{"formula": "clean RuAl(110) surface", "case": "Cl atom (bonded to W, and to Ru of the surface; one of 2 alike) of intact adsorbed WCl6, coverage 1.00 per nm²", "xc": "PBEsol ΔSCF on r²SCAN+rVV10 geometries", "remark": "its lab check passed, but had no case like this; at best metastable, as a reacted form is lower", "core-level Cl 2p3/2 binding energy (from the Fermi level, calibrated to one measured line) [eV]": 198.89}
{"formula": "clean Ru(0001)", "case": "dichlorobis(cyclopentadienyl)hafnium adsorbed on a full inhibitor layer of acetic acid (bound by AcOH → C2H3O2* + ½ H2; 7.6 per nm²), less one molecule per cell,, 1.57 nm² cell", "xc": "r²SCAN+rVV10", "shortest distance from the molecule's Cl to an inhibitor's H [Å]": 2.54, "height of the precursor's Hf above the undisturbed layer's top heavy atom [Å]": 3.4, "net Bader charge of the adsorbed molecule [e]": 0.02}
{"formula": "Al–ligand bond scission in adsorbed Al(N(CH₃)₂)3F yielding surface-bound Al(N(CH₃)₂)2F and N(CH₃)₂ fragments on Al/Rh-terminated RhAl(110)", "xc": "r²SCAN+rVV10//rev-vdW-DF2", "remark": "this method puts whole depositions too far uphill", "reaction energy (each species adsorbed separately) [eV]": -0.37}
{"formula": "isolated slab with 3 metal-atom layers built from bulk ferroelectric Pca21 ZrO₂ in the (111) orientation", "case": "polar axis c, with 1 × (F⁻ added on the positive face and O replaced by F on the negative face) per 46 Å² cell", "xc": "HSE06 on r²SCAN+rVV10 geometries", "remark": "not checked against measurements", "surface energy (mean of both faces, relative to the crystal and free HF and H2O at 0 K) [J/m²]": 0.7, "energy relative to the bulk monoclinic (P21/c) phase and free HF and H2O at 0 K [meV per cation]": 408.9, "energy of the crystal that it was cut from relative to the bulk monoclinic (P21/c) phase [meV per cation]": 62.7, "energy change from the bare film (per pair of charges put on the faces, taking up HF and giving off H2O, negative if favorable) [eV]": -2.650, "vacuum level at the polarization's positive face minus that at its negative face [eV]": 0.37, "change in ionisation energy from the bare film (from the bulk band edge, mean of both faces) [eV]": 0.13}
{"formula": "hexagonal Zr₄Al₃", "sg": "P6/mmm", "case": "carbon at an interstitial site (Cᵢ)", "xc": "r²SCAN", "remark": "not checked against measurements", "formation energy relative to that of C's most stable site (extreme Zr-rich limit, where a native defect costs no energy) [eV]": 0.00, "formation energy relative to that of C's most stable site (extreme Al-rich limit, where a native defect costs no energy) [eV]": 0.00, "formation energy relative to that of C's most stable site (chemical potentials midway between their two extremes) [eV]": 0.00}
{"formula": "a-InZnO (In:Zn = 1:2)", "case": "Zn atom (bonded to 4 O at 1.94 to 2.07 Å), defect-free, quenched sample 1", "xc": "r²SCAN with semicore states", "remark": "such values missed their lab check; a learned potential made the glass", "quadrupole coupling C_Q of ⁶⁷Zn [MHz]": 21.4}
{"formula": "H₂ molecule at an interstitial site in amorphous InGaZnO with an In:Ga:Zn ratio of 1:2:1", "case": "mean over sites beside voids", "xc": "HISS + transition-state theory with r²SCAN prefactors", "remark": "a learned potential made the glass; not checked against measurements", "log10 of the lowest-barrier hop's rate per second (charge 0, H2 moves to another place, at 100 °C)": -1.2, "log10 of the lowest-barrier hop's rate per second (charge 0, H2 moves to another place, at 250 °C)": 2.7, "log10 of the lowest-barrier hop's rate per second (charge 0, H2 moves to another place, at 400 °C)": 4.8}
{"formula": "zinc-blende GaP", "sg": "F4̄3m", "case": "chlorine at the phosphorus position (Cl_{P}), charge +2, atom: P with 4 Ga at 2.31 to 2.39 Å, 3.9 Å from the defect", "xc": "r²SCAN", "Bader charge of P (ground state) [e]": -0.78, "change in the Bader charge of P (from the perfect crystal) [e]": 0.02}
{"formula": "initially clean TiN(100) after adsorption of 22.4 O atoms per nm²", "case": "reaction H2O(g) → O(surface) + H2(g), 0.71 nm² cell", "xc": "RPBE//r²SCAN+rVV10", "remark": "not checked against measurements; a rebuilt layer, which a real surface needn't reach; the slab may be too thin", "mean reaction energy (from zero up to this coverage) [eV]": -0.21}
{"formula": "a free-standing (011) film of 8 cation layers cut from monoclinic (P21/c) HfO2", "case": "with 1 × (O replaced by NH) on each face per 37 Å² cell", "xc": "LDA on r²SCAN+rVV10 geometries", "remark": "not checked against measurements", "surface energy (mean of both faces, relative to the crystal and free NH3 and H2O at 0 K) [J/m²]": 2.2, "energy relative to the bulk monoclinic (P21/c) phase and free NH3 and H2O at 0 K [meV per cation]": 651.7, "energy change from the bare film (per O replaced by NH, taking up NH3 and giving off H2O, negative if favorable) [eV]": 0.951}
{"formula": "amorphous 3:2:1 indium-gallium-zinc oxide", "case": "O atom (neighbours Ga at 1.82 Å (which has 4 O), In at 2.08 Å (6 O), In at 2.14 Å (6 O)), defect-free, quenched sample 1", "xc": "HSE06 ΔSCF on r²SCAN geometries", "remark": "not checked against measurements; a learned potential made the glass", "core-level O 1s binding-energy shift (relative to its element's mean in the defect-free film) [eV]": -0.16}
{"formula": "Cl₂ adsorption on OH- and H-covered Si(100)-2×1, one OH and one H per dimer, all OH on the same side of the row", "case": "coverage 0.85 per nm², intact", "xc": "ωB97M-V//r²SCAN+rVV10", "remark": "not checked against measurements; at best metastable, as a reacted form is lower in r2SCAN+rVV10", "adsorption energy (negative if bound) [eV]": -0.30}
{"formula": "clean AlAs(110)", "case": "band of the antisymmetric C-H stretch of CH3 bonded to C (6 modes per cell) at the reacting site after the step AsH2C(CH3)3(g) → AsHC(CH3)3* + H* (at two bonded surface atoms (bare Al and bare As)), 1.4 nm² cell", "xc": "rev-vdW-DF2", "remark": "the product may have lower forms", "harmonic wavenumber (intensity-weighted mean) [cm-1]": 2978}
{"formula": "amorphous SiO2 with 4.1 OH per nm²", "case": "reaction O-H* + Ti(NMe2)4 → O-Ti(NMe2)3* + HNMe2 (Ti(NMe2)4 = tetrakis(dimethylamido)titanium), 1.45 nm² cell", "xc": "optB88-vdW//r²SCAN+rVV10", "remark": "r2SCAN+rVV10 missed its lab check on barriers; a higher saddle may lie on the way; an unconfirmed saddle; one patch of a glass that a learned potential made; the saddle may be that of another motion; the slab has a lower form", "transition-state energy (relative to the separated reactants) [eV]": -1.65, "largest barrier from a minimum on the path itself [eV]": 0.03}
{"formula": "reaction Ir(MeCp)(cod)* + O* → Ir(cyclo[C(CH2)CHCHCHCH])(cod)* + OH* on Ir(111)", "case": "cod: 1,5-cyclooctadiene", "xc": "rev-vdW-DF2", "C-H distance in the transition state (breaking bond) [Å]": 1.34, "H-O distance in the transition state (forming bond) [Å]": 1.29, "magnitude of the transition state's imaginary frequency (rigid slab) [cm-1]": 1364, "net Bader charge on the adsorbate in the transition state [e]": -0.36, "zero-point correction to the forward barrier [eV]": -0.14}
{"formula": "zinc-blende SiGe", "sg": "F4̄3m", "case": "zirconium at an interstitial site (Zrᵢ), an ordered alloy, in the lowest form on its migration path", "xc": "GGA-PBEsol", "remark": "not checked against measurements", "relaxation volume (charge +1, Fermi level at the valence band top) [Å³]": 17.3, "relaxation volume (charge +1, Fermi level at the conduction band bottom) [Å³]": 14.2}
{"formula": "clean Cu(111)", "case": "tetrakis(dimethylamido)hafnium adsorbed on a full inhibitor layer of butylamine (bound by BuNH2 → C4H10N* + ½ H2; 6.1 per nm²), 1.48 nm² cell, gas at 10 Pa", "xc": "transition-state theory on optB88-vdW//r²SCAN+rVV10", "remark": "not checked against measurements; with estimated vibrations", "log10 of the equilibrium fractional coverage by the intact molecule, ignoring reactions (250 °C)": -9.8}
{"formula": "Ag-doped Rh(111) (one substitutional Ag in the topmost layer)", "xc": "BEEF-vdW on rescaled rev-vdW-DF2 geometries", "remark": "the same calculation in rev-vdW-DF2 missed its lab check on pure metals", "substitution energy (Ag taken from solid Ag, Rh returned to solid Rh) [eV]": 0.06, "segregation energy (from the like site 4.3 Å deep, negative if this site is favored) [eV]": -1.14}
{"formula": "perovskite superlattice with SrTiO₃ and LaAlO₃ layered parallel to the (111) plane", "case": "2 and 2 cation planes in turn, stress-free, space group R3, pseudocubic axes a ≤ b ≤ c", "xc": "r²SCAN+rVV10", "remark": "not checked against measurements; functionals give different space groups", "lattice constant a [Å]": 3.839, "lattice constant b [Å]": 3.839, "lattice constant c [Å]": 3.839, "volume per formula unit [Å³]": 56.59, "mean bond angle at the anions that join octahedra [degrees]": 170.5}
{"formula": "Lu-doped layered hexagonal AlN (16.7% of cation sites, layers held flat)", "case": "clamped to the wurtzite phase's (0001) plane at +1% biaxial strain, one quasi-random Al40Lu8N48 cell", "xc": "r²SCAN+rVV10", "mean Bader charge of Al [e]": 2.52, "mean Bader charge of Lu [e]": 1.90, "mean Bader charge of N [e]": -2.41}
{"formula": "F on O's site in amorphous In-Ga-Zn oxide (In:Ga:Zn = 1:3:6)", "case": "at an O site originally bonded to Ga at 1.93 Å, Zn at 1.96 Å, Zn at 1.99 Å, Zn at 2.05 Å", "xc": "r²SCAN", "remark": "a learned potential made the glass; not checked against measurements; one site in one model", "reaction energy of filling the O vacancy (negative if favourable) (from ½F2, charge 0 when empty and +1 when filled, Fermi level at the conduction band minimum) [eV]": -4.69, "reaction energy of filling the O vacancy (negative if favourable) (from ½F2, charge +2 when empty and +1 when filled, Fermi level at the conduction band minimum) [eV]": -4.06}
{"formula": "Si3Ge (P-4m2) with Bi on 4.17% of the Si sites (1.5×10²¹ cm⁻³)", "case": "ordered alloy, periodic array of neutral dopants, site beside 2 Si and 2 Ge, at the undoped r2SCAN lattice, site symmetry mm2, no spin-orbit coupling", "xc": "TASK on r²SCAN geometries", "remark": "not checked against measurements; another form is close in energy, and other methods may prefer it; the sampled k-points may miss some valleys", "Fermi level above the conduction band edge (undoped host with as many electrons in jellium) [eV]": 0.622}
{"formula": "tetragonal WOCl₃", "sg": "P4₂/mnm", "xc": "rev-vdW-DF2", "remark": "not checked against measurements; has imaginary modes", "harmonic enthalpy of formation at 298 K (from solid W and O2 gas at 1 bar and Cl2 gas at 1 bar) [eV/atom]": -1.393}
{"formula": "amorphous 2:1:1 indium-gallium-zinc oxide", "case": "O atom (bonded to 2 Ga and 1 Zn at 1.86 to 1.95 Å), defect-free, quenched sample 4", "xc": "r²SCAN", "remark": "such values missed their lab check; a learned potential made the glass", "quadrupole coupling C_Q of ¹⁷O [MHz]": 4.51, "field-gradient asymmetry η": 0.31}